Simulation summary

amorphous InGaZnO4 generated with a cooling rate of 3 K/ps, O atom (bonded to 1 In and 2 Zn; 3.18 Å from the defect) at interstitial H (charge -1; as H on metal; nearest metals Zn at 1.7 Å, Ga at 1.8 Å, Ga at 3.0 Å, Zn at 3.3 Å and Ga at 3.3 Å)
functional: LAK on r²SCAN geometries
remark: such values missed their lab check; a learned potential made the glass; usually not the lowest form at this charge; includes a lasting rearrangement of the glass
oxygen-17 quadrupolar coupling C_Q: 3.55 MHz